Calculated properties

formula & symmetry & system & theory & remark & result \\
\hline
wurtzite AlN & P63mc & Hf on Al's site next to a vacancy of Al, charge -1, spin 1/2, about C1 symmetry, nucleus: N with 3 Al at 1.87 to 1.89 Å, with the most spin & HSE06 & - & isotropic ¹⁴N hyperfine coupling a 29.2 MHz; axial ¹⁴N hyperfine coupling b (A∥ = a + 2b) 37.8 MHz; quadrupole coupling eQVzz/h of ¹⁴N 5.53 MHz; field-gradient asymmetry η 0.03; net spin on the atom (in its Voronoi cell) 0.837 electrons; net s spin on the atom (in its PAW sphere) 0.021 electrons \\
reactant complex of the gas-phase ligand exchange TaH3Cp2 + AlCl3 → TaH2Cp2Cl + AlHCl2 & - & in the singlet electronic state & PBE0-D3(BJ)//ωB97X-D3(BJ) & not checked against measurements & enthalpy at 298 K relative to the separated reactants -136.0 kJ/mol \\
single Ni_N substitution 4.8 Å below the N-terminated (101̄1) surface of ε-TaN & - & - & rev-vdW-DF2 & - & height of Ni above the clean surface's top atoms -4.67 Å; displacement of Ni from the lattice site 0.33 Å; distance from Ni to the nearest Ta 2.18 Å; Bader charge of Ni -0.95 e; largest displacement of a host atom 0.34 Å \\
a-SiO₂ slab with a surface OH concentration of 4.1 per nm² & - & reaction O-H* + O-Al(OiPr)2* → (O)2Al(OiPr)* + iPrOH (later ligand exchange; following O-H* + Al(OiPr)3 → O-Al(OiPr)2* + iPrOH; the grafted Al is bonded to one O and one OH of the surface), 1.45 nm² supercell & HSE06-D3(BJ)//r²SCAN+rVV10 with a ωB97M-V cluster correction & not checked against measurements; one patch of a glass that a learned potential made & reaction energy (to the separated products) 1.67 eV; reaction energy (to the adsorbed products, before desorption) -0.21 eV; desorption energy of the gaseous product 1.88 eV \\
clean Ni(111) single-crystal surface & - & ordered monolayer of the carboxylic acid C13H10O2 (R-COOH → RCOO* + ½ H2, R = biphenyl-4-yl), grafting density 3.21 molecules/nm², 1 per simulation cell & rev-vdW-DF2 & this kind of calculation missed its lab check; such changes were mostly too negative & change in work function on coating -1.28 eV \\
EtSH adsorbed on GaN(0001), with three F for every four top Ga atoms & - & undissociated, 0.95 molecules/nm² & ωB97M-V//r²SCAN+rVV10 & not checked against measurements; the slab has an unscreened polarization field; a bond of the surface opens & adsorption energy (negative if bound) -1.81 eV \\
TiN(111) slab capped by a complete layer of NH in place of the next N plane & - & F atom (in F5W; bonded to W) of the adsorbed product of the step N-H* + WF6 → N-WF5* + HF, at a coverage of 1.08/nm² & r²SCAN+rVV10 & an idealized termination; the product may have lower forms & bond length F-W 1.92 Å; height above the adsorbate-free surface's top heavy atom 4.1 Å \\
COOH adsorbed on Ru(0001) precovered with 1.3 chd per nm² & - & 1.59 nm² cell, chd: 1,3-cyclohexadiene & RPBE//rev-vdW-DF2 & the same calculation in rev-vdW-DF2 missed its lab check on clean surfaces; the search may have missed a lower arrangement of the layer; the clean surface's cell may differ in width & change in adsorption energy from the clean surface (positive if weaker) 0.14 eV \\
3C-GaP & - & (Si_Ga + Si_Ga) complex, charge +1, C2v symmetry, local vibrational mode: the 3rd highest of 6, shared by the defect's Si and Si & HSE06 at r²SCAN's lattice & - & harmonic wavenumber (64-site cell, one k-point) 462 cm-1 \\
clean Cu(110) single-crystal surface & - & ordered monolayer of the thiol C12H26S (R-SH → RS* + ½ H2, R = dodecyl), grafting density 4.46 molecules/nm², 2 per simulation cell & BEEF-vdW on rev-vdW-DF2 geometries & not checked against measurements & work function of the uncoated surface 4.65 eV \\
baddeleyite (ZrO₂) & - & Tc_Zr, charge -3, spin 1, about C1 symmetry, nucleus: O with 3 Zr at 2.06 to 2.16 Å, 2.96 Å from the atom with the most spin & HSE06 & this charge is never the stable one; the ground state is unsure & principal ¹⁷O hyperfine value (smallest in size) -10.3 MHz; principal ¹⁷O hyperfine value (middle in size) -10.3 MHz; principal ¹⁷O hyperfine value (largest in size) -16.4 MHz; core-polarization part of the isotropic ¹⁷O hyperfine coupling 1.31 MHz \\
zinc-blende SiGe & - & Y_Si, an ordered alloy, charge 0, spin 1/2, about Cs symmetry, nucleus: Ge with 3 Si at 2.37 to 2.39 Å and 1 Y at 2.82 Å, part of the defect and with the most spin & DD-PBE0 on HSE06 geometries & sensitive to the k-mesh & net spin on the atom (in its Voronoi cell) 0.280 electrons \\
reaction Al(CH3CH(CH2)CH3)(Me-amd)* → Al(Me-amd)* + CH3CH(CH2)CH3* on Al-terminated NiAl(100) & - & Me-amd: N,N'-dimethylacetamidinate & r²SCAN+rVV10//rev-vdW-DF2 & this method puts whole depositions too far uphill & reaction energy (each species adsorbed separately) 0.00 eV \\
bare Ag(111) & - & ordered monolayer of the phosphonic acid C4H11O3P (R-PO(OH)2 → RPO3* + H2, R = butyl) & rev-vdW-DF2 & not checked against measurements; a small difference, which magnifies errors & reaction energy per added molecule (on going from 3.47 to 3.97 per nm², negative if favourable) 1.4 eV; reaction energy per added molecule (on going from 3.97 to 4.63 per nm², negative if favourable) 1.1 eV \\
H diffusion in bulk hcp Ti & - & - & PBEsol & the same calculation in r2SCAN missed its lab check & activation energy including any defect formation 0.54 eV \\
gaseous MoFCl2 & - & name: dichlorofluoromolybdenum & G0W0@ωB97X-D3(BJ)//ωB97X-D3(BJ) & not checked against measurements & binding energy of occupied level 7 (counted from the highest, with levels of like energy grouped) 13.3 eV; binding energy of occupied level 8 (counted from the highest, with levels of like energy grouped) 13.5 eV; binding energy of occupied level 9 (counted from the highest, with levels of like energy grouped) 13.9 eV; binding energy of occupied level 10 (counted from the highest, with levels of like energy grouped) 14.2 eV; binding energy of occupied level 11 (counted from the highest, with levels of like energy grouped) 15.2 eV; binding energy of occupied level 12 (counted from the highest, with levels of like energy grouped) 15.6 eV \\